compound  symmetry  system  method  ionization energy [eV]
Se6Sn2Te  -  nanosheet  DFT-LDA  5.84
Mg2O3Sr(100)  Immm  5.0 Å thin film  r2SCAN+D3(BJ)-ATM  4.25
Br4Cl2PdRb2(101)  I4/mmm  17.6 Å thin film  r2SCAN meta-GGA  6.36
KCN (potassium cyanide)  Pmmn  (001) facet, 15.8 Å thin film  DFT-LDA  6.38